DFT results

With HISS, we obtain for Cd on the Ti site in tetragonal TiSrO3 (I4/mcm, No. 140) (net spin 1 μB at charge +1 and 0 μB at charge 0, in a metastable form at charge 0) (remark: depends on the cell's size; may include a distortion of the host itself; such values missed their lab check) a ħΩ (charge +1, +1/0 configuration coordinate) of 31 meV, an E_rel (q = 0, from the q = +1 geometry) of 1.68 eV, a SHR in charge state 0, from the geometry of charge state +1 of 49, a ħΩ (charge 0, +1/0 configuration coordinate) of 30 meV and an emission FWHM at 0 K for electron capture in charge state +1 of 0.63 eV.
With HISS, we obtain for a pair made of In on the Hf site and Nb on the Hf site in monoclinic HfO2 (net spin 1 μB at charge +1 and 0 μB at charge 0) (remark: such values missed their lab check) a ħΩ (charge +1, +1/0 configuration coordinate) of 28 meV, an E_rel (q = 0, from the q = +1 geometry) of 1.44 eV, a SHR in charge state 0, from the geometry of charge state +1 of 42, a ħΩ (charge 0, +1/0 configuration coordinate) of 30 meV and an emission FWHM at 0 K for electron capture in charge state +1 of 0.55 eV.